Compound & System & Theory & Remark & Harmonic wavenumber [cm-1] \\
\hline
clean (2 × 1) Si(001) surface & band of the symmetric C-H stretch of CH3 bonded to Si (one mode per cell) at the reacting site after the step SiH3CH3(g) → SiH2CH3* + H* (at the two atoms of one dimer (bare Si and bare Ge)), 2.4 nm² cell & rev-vdW-DF2 & the product may have lower forms & 2928 \\